crystal; symmetry; functional; result; measured
monoclinic phosphorus; No. 12; r2SCAN+rVV10; "calculated density 1.99 g cm⁻³; energy above the convex hull of competing phases 171 meV per atom; atomisation energy per atom 3.38 eV atom⁻¹"; "P (phase not stated): cohesive energy = 331 kJ/mol (atomization enthalpy at 0 K); P (α white, I-43m): density = 1.83 g/cm³ (293 K)"
trigonal ClCoTm; No. 164; r2SCAN+rVV10; "calculated density 6.91 g cm⁻³; energy above the convex hull of competing phases -33 meV per atom; total DOS at the Fermi energy 0.20 per eV per atom"; -
orthorhombic Mn2O5Sr2; No. 55; r²SCAN; "calculated density 5.40 g cm⁻³; energy above the convex hull of competing phases -24 meV per atom; atomisation energy per atom 5.33 eV atom⁻¹"; -
alpha-iodic acid; -; r2SCAN+rVV10; "calculated density 4.89 g cm⁻³; energy above the convex hull of competing phases -1 meV per atom; atomisation energy per atom 3.00 eV atom⁻¹"; density = 4.63 g/cm³ (α)